First-principles data

monoclinic Sc2CoSb (No. 11) was studied in r²SCAN, where its Sc 3d partial density of states at the Fermi level per eV per Sc atom equals 0.052, its Co 3d partial density of states at the Fermi level per eV per Co atom equals 0.054, its Sb 5s partial density of states at the Fermi level per eV per Sb atom equals 0.002 and its Sb 5p partial density of states at the Fermi level per eV per Sb atom equals 0.021.